* InGaZnO4 (amorphous, low density, 4.75 g/cm³), Ga atom (neighbours O at 1.81, 1.85, 1.89 and 1.91 Å; nearest metal In at 2.83 Å; 3.72 Å from the defect) at an O vacancy (charge +1; the missing O was bonded to 2 In and 1 Ga; nearest metals In at 1.8 Å, Ga at 2.0 Å, Zn at 3.0 Å, In at 3.1 Å and Ga at 3.4 Å): r²SCAN (remark: not checked against measurements; a learned potential made the glass; this method's Ga and In couplings were 30 to 70% too small in two measured radicals; the isotropic part lacks core polarization; this form is never the stable one in HSE06) isotropic ⁶⁹Ga hyperfine coupling -23.6 MHz, principal ⁶⁹Ga hyperfine value (smallest in size) -23.3 MHz, principal ⁶⁹Ga hyperfine value (middle in size) -23.6 MHz, principal ⁶⁹Ga hyperfine value (largest in size) -24.1 MHz
* amorphous In-Ga-Zn oxide (In:Ga:Zn = 1:3:2), Ga atom (neighbours O at 1.89, 1.90 and 1.91 Å; nearest metal Zn at 2.99 Å; 1.64 Å from the defect) with the most spin in its sphere at an O vacancy (charge +1; the missing O was bonded to 1 In, 1 Ga and 2 Zn; nearest metals Ga at 1.6 Å, Zn at 1.9 Å, Zn at 2.3 Å, In at 2.7 Å and Ga at 3.5 Å): HSE06 on r²SCAN geometries (remark: not checked against measurements; a learned potential made the glass; this method's Ga and In couplings were 30 to 70% too small in two measured radicals; the isotropic part lacks core polarization; this form is never the stable one in HSE06) isotropic ⁶⁹Ga hyperfine coupling 2812 MHz, principal ⁶⁹Ga hyperfine value (smallest in size) 2732 MHz, principal ⁶⁹Ga hyperfine value (middle in size) 2736 MHz, principal ⁶⁹Ga hyperfine value (largest in size) 2967 MHz
* a-In–Ga–Zn–O with cation ratio In:Ga:Zn = 1:4:1, Ga atom (neighbours O at 1.83, 1.85, 1.88 and 1.89 Å; nearest metal Ga at 3.02 Å; 4.37 Å from the defect) at an O vacancy holding one H (charge 0; as H on metal; the missing O was bonded to 2 Ga and 1 Zn; nearest metals Ga at 1.8 Å, Ga at 2.0 Å, Zn at 2.1 Å, Ga at 2.9 Å and Ga at 3.6 Å): HSE06 on r²SCAN geometries (remark: not checked against measurements; a learned potential made the glass; it may ionize in a larger cell; this method's Ga and In couplings were 30 to 70% too small in two measured radicals; the isotropic part lacks core polarization; this form is never the stable one in HSE06) isotropic ⁶⁹Ga hyperfine coupling 207 MHz, principal ⁶⁹Ga hyperfine value (smallest in size) 202 MHz, principal ⁶⁹Ga hyperfine value (middle in size) 203 MHz, principal ⁶⁹Ga hyperfine value (largest in size) 216 MHz
* non-crystalline Ga-Zn oxide of metal composition Ga:Zn = 2:1, Ga atom (neighbours O at 1.91, 1.91, 1.95, 1.98 and 2.04 Å; H at 1.91 Å; nearest metal Ga at 2.79 Å; 1.91 Å from the defect) at interstitial H (charge 0; as H on metal; nearest metals Zn at 1.7 Å, Ga at 1.9 Å, Ga at 2.6 Å, Zn at 2.8 Å and Ga at 3.4 Å): LAK on r²SCAN geometries (remark: a learned potential made the glass; the structure isn't a minimum in HSE06; the isotropic part lacks core polarization; this form is never the stable one in HSE06) isotropic ⁶⁹Ga hyperfine coupling -129 MHz, principal ⁶⁹Ga hyperfine value (smallest in size) -109 MHz, principal ⁶⁹Ga hyperfine value (middle in size) -137 MHz, principal ⁶⁹Ga hyperfine value (largest in size) -140 MHz
* amorphous Ga-Zn oxide (Ga:Zn = 1:2), Ga atom (neighbours O at 1.84, 1.84, 1.87 and 1.88 Å; nearest metal Ga at 3.02 Å; 2.66 Å from the defect) at interstitial H (charge 0; as H on metal; nearest metals Zn at 1.8 Å, Zn at 2.3 Å, Zn at 2.4 Å, Ga at 2.7 Å and Ga at 2.8 Å): HSE06 on r²SCAN geometries (remark: a learned potential made the glass; the structure isn't a minimum in HSE06; this method's Ga and In couplings were 30 to 70% too small in two measured radicals; the isotropic part lacks core polarization; this form is never the stable one in HSE06) isotropic ⁶⁹Ga hyperfine coupling -39.0 MHz, principal ⁶⁹Ga hyperfine value (smallest in size) -37.9 MHz, principal ⁶⁹Ga hyperfine value (middle in size) -38.6 MHz, principal ⁶⁹Ga hyperfine value (largest in size) -40.5 MHz
* amorphous-phase Ga2O3, Ga atom (neighbours O at 1.87, 1.89, 1.92, 1.94 and 2.06 Å; nearest metal Ga at 2.89 Å; 4.52 Å from the defect) at an O vacancy (charge +1; the missing O was bonded to 2 Ga; nearest metals Ga at 1.9 Å, Ga at 2.9 Å, Ga at 3.1 Å, Ga at 3.4 Å and Ga at 3.5 Å): LAK on r²SCAN geometries (remark: not checked against measurements; a learned potential made the glass; the isotropic part lacks core polarization; this form is never the stable one in HSE06) isotropic ⁶⁹Ga hyperfine coupling 32.4 MHz, principal ⁶⁹Ga hyperfine value (smallest in size) 31.1 MHz, principal ⁶⁹Ga hyperfine value (middle in size) 31.5 MHz, principal ⁶⁹Ga hyperfine value (largest in size) 34.4 MHz
* amorphous Ga-Zn oxide (Ga:Zn = 5:1), Ga atom (neighbours O at 1.89, 1.90 and 1.99 Å; nearest metal Ga at 2.97 Å; 1.96 Å from the defect) with the most spin in its sphere at an O vacancy holding one H (charge 0; as H on metal; the missing O was bonded to 2 Ga and 1 Zn; nearest metals Ga at 1.9 Å, Ga at 2.0 Å, Zn at 2.3 Å, Ga at 3.2 Å and Ga at 3.3 Å): LAK on r²SCAN geometries (remark: not checked against measurements; a learned potential made the glass; it may ionize in a larger cell; the isotropic part lacks core polarization; this form is never the stable one in HSE06) isotropic ⁶⁹Ga hyperfine coupling 5034 MHz, principal ⁶⁹Ga hyperfine value (smallest in size) 4947 MHz, principal ⁶⁹Ga hyperfine value (middle in size) 4949 MHz, principal ⁶⁹Ga hyperfine value (largest in size) 5208 MHz
* a-In–Ga–Zn–O with cation ratio In:Ga:Zn = 1:2:1, Ga atom (neighbours O at 1.80, 1.81 and 1.83 Å; nearest metal In at 2.79 Å; 1.89 Å from the defect) with the most spin in its sphere at an O vacancy (charge +1; the missing O was bonded to 1 In, 1 Ga and 1 Zn; nearest metals Ga at 1.9 Å, In at 2.1 Å, Zn at 2.1 Å, Zn at 3.4 Å and Ga at 3.5 Å): LAK on r²SCAN geometries (remark: not checked against measurements; a learned potential made the glass; the isotropic part lacks core polarization; this form is never the stable one in HSE06) isotropic ⁶⁹Ga hyperfine coupling 862 MHz, principal ⁶⁹Ga hyperfine value (smallest in size) 808 MHz, principal ⁶⁹Ga hyperfine value (middle in size) 811 MHz, principal ⁶⁹Ga hyperfine value (largest in size) 966 MHz
* non-crystalline Ga-Zn oxide of metal composition Ga:Zn = 1:1, Ga atom (neighbours O at 1.83, 1.84 and 1.96 Å; nearest metal Zn at 3.02 Å; 1.87 Å from the defect) with the most spin in its sphere at an O vacancy (charge +1; the missing O was bonded to 2 Ga and 1 Zn; nearest metals Ga at 1.9 Å, Zn at 1.9 Å, Ga at 2.5 Å, Zn at 3.0 Å and Ga at 3.4 Å): LAK on r²SCAN geometries (remark: not checked against measurements; a learned potential made the glass; the isotropic part lacks core polarization; this form is never the stable one in HSE06) isotropic ⁶⁹Ga hyperfine coupling 1769 MHz, principal ⁶⁹Ga hyperfine value (smallest in size) 1699 MHz, principal ⁶⁹Ga hyperfine value (middle in size) 1701 MHz, principal ⁶⁹Ga hyperfine value (largest in size) 1906 MHz
* non-crystalline In-Ga oxide of metal composition In:Ga = 1:5, Ga atom (neighbours O at 1.81, 1.84 and 1.87 Å; nearest metal Ga at 2.80 Å; 1.69 Å from the defect) with the most spin in its sphere at an O vacancy (charge +1; the missing O was bonded to 3 Ga; nearest metals Ga at 1.7 Å, Ga at 1.9 Å, Ga at 2.3 Å, In at 3.5 Å and Ga at 3.7 Å): r²SCAN (remark: not checked against measurements; a learned potential made the glass; this method's Ga and In couplings were 30 to 70% too small in two measured radicals; the isotropic part lacks core polarization; this form is never the stable one in HSE06) isotropic ⁶⁹Ga hyperfine coupling 1210 MHz, principal ⁶⁹Ga hyperfine value (smallest in size) 1142 MHz, principal ⁶⁹Ga hyperfine value (middle in size) 1147 MHz, principal ⁶⁹Ga hyperfine value (largest in size) 1341 MHz
* a-In–Ga–Zn–O with cation ratio In:Ga:Zn = 2:1:2, Ga atom (neighbours O at 1.88, 1.91 and 1.94 Å; nearest metal In at 2.99 Å; 1.81 Å from the defect) with the most spin in its sphere at an O vacancy holding one H (charge 0; as H on metal; the missing O was bonded to 3 In and 1 Ga; nearest metals Ga at 1.8 Å, In at 2.4 Å, In at 2.5 Å, In at 2.6 Å and Ga at 3.4 Å): r²SCAN (remark: not checked against measurements; a learned potential made the glass; it may ionize in a larger cell; this method's Ga and In couplings were 30 to 70% too small in two measured radicals; the isotropic part lacks core polarization; this form is never the stable one in HSE06) isotropic ⁶⁹Ga hyperfine coupling 3567 MHz, principal ⁶⁹Ga hyperfine value (smallest in size) 3489 MHz, principal ⁶⁹Ga hyperfine value (middle in size) 3490 MHz, principal ⁶⁹Ga hyperfine value (largest in size) 3723 MHz
* amorphous Ga-Zn oxide (Ga:Zn = 1:5), Ga atom (neighbours O at 1.82, 1.83 and 1.91 Å; nearest metal Zn at 2.52 Å; 4.7 Å from the defect) with the most spin in its sphere at an O vacancy holding one H (charge 0; as H on metal; the missing O was bonded to 1 Ga and 3 Zn; nearest metals Ga at 1.7 Å, Zn at 2.2 Å, Zn at 2.3 Å, Zn at 2.7 Å and Zn at 3.3 Å): r²SCAN (remark: not checked against measurements; a learned potential made the glass; it may ionize in a larger cell; this method's Ga and In couplings were 30 to 70% too small in two measured radicals; the isotropic part lacks core polarization; this form is never the stable one in HSE06) isotropic ⁶⁹Ga hyperfine coupling 1673 MHz, principal ⁶⁹Ga hyperfine value (smallest in size) 1603 MHz, principal ⁶⁹Ga hyperfine value (middle in size) 1606 MHz, principal ⁶⁹Ga hyperfine value (largest in size) 1809 MHz
* non-crystalline In-Ga oxide of metal composition In:Ga = 1:2, Ga atom (neighbours O at 1.79, 1.86, 1.86 and 1.89 Å; nearest metal Ga at 3.10 Å; 3.91 Å from the defect) at an O vacancy (charge +1; the missing O was bonded to 3 Ga; nearest metals Ga at 1.6 Å, Ga at 1.9 Å, Ga at 2.2 Å, In at 3.2 Å and Ga at 3.7 Å): r²SCAN (remark: not checked against measurements; a learned potential made the glass; this method's Ga and In couplings were 30 to 70% too small in two measured radicals; the isotropic part lacks core polarization; this form is never the stable one in HSE06) isotropic ⁶⁹Ga hyperfine coupling 82.6 MHz, principal ⁶⁹Ga hyperfine value (smallest in size) 79.5 MHz, principal ⁶⁹Ga hyperfine value (middle in size) 79.8 MHz, principal ⁶⁹Ga hyperfine value (largest in size) 88.5 MHz
* amorphous In-Ga-Zn oxide (In:Ga:Zn = 1:3:6), Ga atom (neighbours O at 1.82, 1.88 and 1.90 Å; nearest metal Zn at 2.90 Å; 1.72 Å from the defect) with the most spin in its sphere at an O vacancy (charge +1; the missing O was bonded to 2 Ga and 1 Zn; nearest metals Ga at 1.7 Å, Ga at 1.7 Å, Zn at 2.0 Å, Zn at 3.1 Å and Zn at 3.5 Å): HSE06 on r²SCAN geometries (remark: not checked against measurements; a learned potential made the glass; this method's Ga and In couplings were 30 to 70% too small in two measured radicals; the isotropic part lacks core polarization; this form is never the stable one in HSE06) isotropic ⁶⁹Ga hyperfine coupling 2698 MHz, principal ⁶⁹Ga hyperfine value (smallest in size) 2617 MHz, principal ⁶⁹Ga hyperfine value (middle in size) 2619 MHz, principal ⁶⁹Ga hyperfine value (largest in size) 2858 MHz